Computed values

- Al3 Ge1 In3 Sc3 Sn2 (P-1): r²SCAN+SOC (remark: doubtful: it includes the strain energy of another functional's geometry) E_mix (ref. ScInSnAl and ScInGeAl, both Pmmm) 5.102 meV atom⁻¹